{"formula": "SnZrMg(001) surface", "sg": "P4/nmm", "case": "7.8 Å thick film", "xc": "PBEsol", "work function [eV]": 4.26}
{"formula": "AgPd₂Sr₂(100) surface", "sg": "P4/mbm", "case": "7.4 Å thick film", "xc": "HSE06", "work function [eV]": 2.46}
{"formula": "AlRh₃(100) surface", "sg": "I4/mmm", "case": "5.7 Å thick film", "xc": "r2SCAN", "work function [eV]": 4.89}
{"formula": "FeYSi(100) surface", "sg": "P4/nmm", "case": "6.0 Å thick film", "xc": "PBEsol+SOC", "work function [eV]": 3.32}
{"formula": "Al₃AuSc₂(101̄0) surface", "sg": "P6₃/mmc", "case": "9.3 Å thick film", "xc": "r2SCAN+SOC", "work function [eV]": 3.55}
{"formula": "NiFe₅", "case": "(010) film, around 15 Å thick, {110} surface in the parent cubic setting", "xc": "r2SCAN", "remark": "not the ground state; doubtful: the result may owe much to the strain of another method's geometry", "work function [eV]": 3.82}
{"formula": "Hf4Se", "case": "(100) film, about 8 Å thick, with Zr for the outermost Hf", "xc": "N12", "work function [eV]": 2.91}
{"formula": "Al₂CuSc₃", "case": "(101) film, ~12 Å thick ({310} of the parent cubic lattice), outermost Al replaced by Ga", "xc": "HSEsol", "work function [eV]": 3.69}